Computed values

PBEsol predicts that ZnAu2GeS2Se2 in C2 has an atomic volume of 23 A^3/atom.
DD-r²SCANH gives ordered In0.5Al0.5Sb0.25As0.75 in P-4m2 a calculated minimum direct energy gap of 1.222 eV.
PBE0 predicts that RuAuF6 in R-3 (remark: not the ground state) has a magnetic moment per atom of 0.4 μB/atom.
LDA predicts that ordered TiTa0.5Nb0.5C2 in P4mm has a heat of formation of -0.8 eV per atom.
r2SCAN gives silver(I) arsenate in P-43n ((001) plane strained biaxially by +2%) a frequency of the lowest Γ-point optical mode (negative values denote imaginary frequencies) of -30.38 cm-1.
GLLB-SC gives MgZn2Te3 in Imm2 a calculated minimum direct energy gap of 2.551 eV.
PBEsol gives yttrium orthoferrite in R-3c (at the lattice parameters of LaFeO3) a magnetic moment per atom of 0.6 μB/atom.
PBEsol predicts that Ag2PbCl4 in C2/m has a directional harmonic mean hole mass ⟨1/mh*⟩⁻¹ of 1.451 mₑ, a Hill shear modulus of 6.33 GPa, a VRH Young's modulus of 17.46 GPa, a Hill-averaged Poisson ratio of 0.379 and a polycrystalline P-wave velocity of 2.543 km s⁻¹.